amorphous In-Ga-Zn oxide (In:Ga:Zn = 4:1:1), In atom (neighbours O at 2.12, 2.14, 2.15, 2.19 and 2.21 Å; H at 1.95 Å; nearest metal Ga at 3.09 Å; 1.95 Å from the defect) at an O vacancy holding one H (charge +1; as H on metal; the missing O was bonded to 3 In and 1 Ga; nearest metals In at 2.2 Å, In at 2.3 Å, Zn at 2.8 Å, In at 2.8 Å and Ga at 3.3 Å)
functional: HSE06 on r2SCAN geometries
remark: such values missed their lab check, which had only other elements; a learned potential made the glass
quadrupole coupling C_Q of ¹¹⁵In: 70 MHz
field-gradient asymmetry η: 0.58